Computed values

Within GGA-PBEsol, LaNi2GeN (space group Cmcm) is found to have a formation energy of -0.8 eV/atom.

Zn2Hg3SeTe4 (space group C2) was studied in TPSS (remark: doubtful: it includes the strain energy of another functional's geometry), where its formation energy equals -0.3 eV/atom.

Within HSE, Hf5Rh4Cu (space group P4/mmm) (remark: doubtful: it includes the strain energy of another functional's geometry) is found to have a formation energy of -0.8 eV/atom.

Within PET-OMat-S (machine-learned potential), Sn2Ge5C (space group Pm) is found to have a formation energy of 0.3 eV/atom.

NbPt2 (space group Immm) was studied in HSE (remark: doubtful: it includes the strain energy of another functional's geometry), where its formation energy equals -0.9 eV/atom.

SrCaSe3S (space group Aem2) was studied in r²SCAN, where its formation energy equals -1.5 eV/atom.

BaLa2Se3 (space group P-3m1) was studied in r²SCAN, where its formation energy equals -2.3 eV/atom.

Within rVV10, Ta4C2Se3S (space group Pm) is found to have a formation energy of -0.8 eV/atom.

Within r²SCAN, Sr2PdAg (space group P21/m) is found to have a formation energy of -0.5 eV/atom.

Within r²SCAN, Ba4MnNi3As4N2 (space group P1) (remark: doubtful) is found to have a formation energy of -0.8 eV/atom.

Y2Sc4InGaC2 (space group I4/mmm) was studied in PET-OMAD-S (machine-learned potential), where its formation energy equals -0.6 eV/atom.

Within vdW-DF3-opt1, YRhIn (space group P-62m) (remark: doubtful: it includes the strain energy of another functional's geometry) is found to have a formation energy of -0.8 eV/atom.

Zr6CoIn2 (space group P-62m) was studied in LDA (remark: doubtful: it includes the strain energy of another functional's geometry), where its formation energy equals -0.3 eV/atom.

Within GGA-PBEsol, BaSrIr2O6 (space group P3m1) is found to have a formation energy of -1.7 eV/atom.

Ge7Sb (space group R3m) was studied in r²SCAN+SOC, where its formation energy equals 0.4 eV/atom.

Within r²SCAN+D3(BJ)-ATM, ordered K0.2Na0.8I (space group Immm) is found to have a formation energy of -1.7 eV/atom.

In5Ga3S8 (space group Cm) was studied in PET-OMat-S+D3(BJ) (machine-learned potential), where its formation energy equals -0.6 eV/atom.

IrFe4Ru4 (space group I4/mmm) was studied in GGA-PBEsol, where its formation energy equals 0.1 eV/atom.

Within HSE, NbNiSi (space group Pnma) is found to have a formation energy of -0.8 eV/atom.

Within AM05, Nb2WSi6 (space group C222) (remark: doubtful: it includes the strain energy of another functional's geometry) is found to have a formation energy of -0.6 eV/atom.

Within BLYP+D3, Cd3S2Se (space group Cc) (remark: doubtful: it includes the strain energy of another functional's geometry) is found to have a formation energy of -0.8 eV/atom.

Within GGA-PBEsol, Al2SeSTe (space group Cc) is found to have a formation energy of -0.8 eV/atom.

Within r²SCAN+rVV10, Mn3Co4Ga (space group I4/mmm) (remark: doubtful: it includes the strain energy of another functional's geometry) is found to have a formation energy of -0.2 eV/atom.

Within GGA-PBEsol, TaTi5In2 (space group I4/mmm) is found to have a formation energy of -0.1 eV/atom.

Sc3Rh (space group Pnma) was studied in SG4 (remark: doubtful: it includes the strain energy of another functional's geometry), where its formation energy equals -0.5 eV/atom.

SrAl2As2 (space group P63/mmc) was studied in r²SCAN+D3(BJ)-ATM, where its formation energy equals -0.8 eV/atom.

Cd3SnTe4 (space group Pm-3m) was studied in r²SCAN, where its formation energy equals -0.4 eV/atom.

Within MS1, La2Pd3Pt9Sb2 (space group I4/mmm) (remark: doubtful: it includes the strain energy of another functional's geometry) is found to have a formation energy of -0.5 eV/atom.

Within BEEF-vdW, In2SbSe (space group P4/mmm) (remark: doubtful: it includes the strain energy of another functional's geometry) is found to have a formation energy of -0.2 eV/atom.

Within PET-OMat-S (machine-learned potential), VCr3Al5 (space group Imm2) is found to have a formation energy of 0.0 eV/atom.

Ba3Al4 (space group Immm) was studied in HSE (remark: doubtful: it includes the strain energy of another functional's geometry), where its formation energy equals -0.2 eV/atom.

Within optB88-vdW, La2Sc2HfZrPt4 (space group C222) is found to have a formation energy of -1.1 eV/atom.